First-principles data

Crystal	Space group	System	Functional	Result	expt.
BN	F-43m	-	PET-MAD-S 1.6 (machine-learned potential)	lattice thermal conductivity at 300 K, averaged over x, y and z 859.3 W/m·K; average κ_L at 300 K (isotopically pure) 1674 W/m·K	thermal conductivity 7.6 W/(cm K) (zincblende, 298 K)
zinc-blende ZnS	F-43m	-1% biaxial strain in the (001) plane	PET-OMAD-S (machine-learned potential)	lattice thermal conductivity at 300 K, averaged over x, y and z 47.26 W/m·K; phonon thermal conductivity perpendicular to the c-axis at 300 K 45.44 W/m·K; lattice contribution to the c-axis thermal conductivity at 300 K 50.91 W/m·K; average κ_L at 300 K (isotopically pure) 55.41 W/m·K	ZnS (cubic, F-43m): thermal conductivity 27 W/(m K) (single crystal, undoped); unstrained ZnS (F-43m): thermal conductivity 27 W/(m K) (m-ZnS grade)